Task: estimate the DFT-r2SCAN result for Th₂Se₅ in Pbcn.
Answer: energy separation ΔE to the next valence band 0.00 eV

Task: estimate the r2SCAN+rVV10 result for La2ThSe5 in Pnma.
Answer: dNN(Th–Se) 2.86 Å and dNN(La–Se) 3.06 Å

Task: estimate the DFT-r2SCAN result for Ta2NiPt in P4mm.
Answer: CIELAB lightness L* 79, redness (a*) 1, CIELAB b* (+ yellow, − blue) -3 and CIELAB chroma C* 3

Q: What does DFT-r2SCAN give for CaIrIn in Pnma?
A: The Ca 3d PDOS at EF (states/eV/Ca atom) is 0.22, the Ir 5d PDOS at EF (states/eV/Ir atom) is 0.46, the In 5s PDOS at EF (states/eV/In atom) is 0.063 and the In 5p PDOS at EF (states/eV/In atom) is 0.44.

Q: What does DFT-r2SCAN give for Ca₂ZnAl₂ in Immm?
A: The zinc 3d occupation number per atom is 9.9, the occupied Zn 3d band center relative to the Fermi level is -7.52 eV, the aluminum 3p occupation number per atom is 3.1 and the occupied Al 3p band center relative to the Fermi level is -2.36 eV.

Task: estimate the r2SCAN+rVV10 result for ordered K₀.₅Na₀.₅S in P6̄2m.
Answer: volume 26 Å3/atom

Q: What does r2SCAN shifted to the HSE06 gap with spin–orbit coupling give for PtSnTe in Pca2₁?
A: The calculated absorption onset relative to the band gap is 0.31 eV, the direct optical absorption onset E_onset at 10 μm⁻¹ is 1.10 eV, the direct-transition absorption coefficient α(589 nm) is 50 per μm and the maximum theoretical PV efficiency for a 0.5-micrometer-thick absorber (direct absorption only) is 0.7 %.

Task: estimate the r2SCAN with spin–orbit coupling result for ordered Sr₁.₂₅Ca₀.₇₅Si in Pm.
Answer: valence-band spin splitting 4 meV, VB spin-splitting coefficient α 0.15 eV Å and conduction-band spin splitting 0.00 meV